Q: What does PBEsol give for orthorhombic SnGa$_5$ (Cmmm, no. 65)?
A: The calculated band gap is 0.00 eV.